PBE gives TiNbAl₆ (space group Cmmm, orthorhombic) (remark: doubtful: it includes the strain energy of another functional's geometry) an excess enthalpy over a mechanical mixture of I4/mmm NbAl₃ and I4/mmm TiAl₃ of 1.064 meV per atom.
PBE predicts that CaMgO₄ (space group P2₁/c, monoclinic) has a calculated band gap Eg of 3.59 eV.
PBEsol gives Sn₃SeTe₂ (101̄0) (space group P3̄m1, trigonal) (11.3 Å film) an electron affinity of 4.30 eV.
HSE06 predicts that a 2D slab of SnGeSSe (space group Pm, monoclinic) (2 layers) has a calculated smallest valence-to-conduction band gap at the same k-point of 1.642 eV.
PBE gives the (101) surface of LaMn2Ge2 (space group I4/mmm) (3.8 Å film) a total magnetic moment per atom of 1.31 μ_B/atom.
PBE+D3 predicts that a 2D slab of α-tin monoxide (space group P4/nmm, tetragonal) (3 layers) has an ionization potential (IP) of 4.27 eV. In the lab, SnO (P4/nmm) shows an ionisation energy of 4.65 eV (film, p-type, measured in air, photoelectron spectroscopy in air).
r2SCAN gives the (110) facet of CdTe (cadmium telluride) (11.4 Å film) (remark: doubtful: it includes the strain energy of another functional's geometry) an E_surf of 0.27 J/m^2.
PBEsol gives the (001) surface of Mg2ZnO3 (space group Immm) (13.6 Å film) a calculated smallest valence-to-conduction band gap at the same k-point of 1.391 eV.
PBEsol predicts that Sc₂InGaO₆ (space group R3, rhombohedral) has a calculated band gap Eg of 3.26 eV.
PBE+D3 gives a neutral Cd vacancy (next to 2 S and 4 Se) in Cd2SSe (space group P4/mmm) (32-atom cell) (remark: doubtful) an electronic DOS in a window of about ±0.4 eV centered on the Fermi energy of 0.319 states/eV per atom.
PBE predicts that W2MoSi6 (space group Fmmm) has an electronic DOS in a window of about ±0.4 eV centered on the Fermi energy of 0.126 states/eV per atom.
r2SCAN gives a neutral Al vacancy (site 2 of 3) in InGa₂Al₃N₆ (space group Cm, monoclinic) (36-atom cell) an average nearest-neighbor outward relaxation at the defect site of 0.231 angstrom and a maximum host-atom displacement of 0.316 angstrom.